First-principles data

Pt₃CoGeSi₃ [Pm] by revTPSS -> near-Fermi-level density of states (DOS, window half-width ≈ 0.2 eV) 0.286 states/eV per atom
Ti₃O₅ (trititanium pentoxide) [C2/m], biaxial ε∥ = -1%, (100) plane by SCAN (remark: doubtful) -> near-Fermi-level density of states (DOS, window half-width ≈ 0.4 eV) 0.378 states/eV per atom